Calculated properties

Compound	Symmetry	System	Functional	Lattice thermal conductivity within one 100 nm grain (a) [W/(m K)]	Lattice thermal conductivity within one 100 nm grain (b) [W/(m K)]	Lattice thermal conductivity within one 100 nm grain (c) [W/(m K)]
MoTeO6	R-3, rhombohedral	600 K	r²SCAN	7.0	7.0	8.8
YCrSeO6	P-31c	at 600 K	r2SCAN+U	5.4	5.4	3.9
MgV2O6	C2/c	at 600 K	r²SCAN	1.7	1.6	2.6
titanium vanadium oxide (Ti2VO6)	Pnnm, orthorhombic	300 K	r2SCAN+U	3.0	4.9	3.6
BiAsSe	Pnma, orthorhombic	600 K	r2SCAN+rVV10	0.67	1.8	0.44
Sr2InRuO6	P21/c	at 300 K	r²SCAN	2.7	2.6	2.7
HfGeO4	I41/amd, tetragonal	600 K	r²SCAN	4.6	4.6	5.3
Bi2TeO6	P21/c, monoclinic	600 K	r²SCAN	2.1	0.88	1.2